DFT results

Na3As-type Li3P, +1% isotropic strain within the (11-20) plane / PBE+D3 / electron effective mass 0.30 electron masses
BGaInP3 (P3m1, trigonal) / PBE (remark: doubtful: the gap is so narrow that the bands may be inverted) / electron effective mass 0.14 electron masses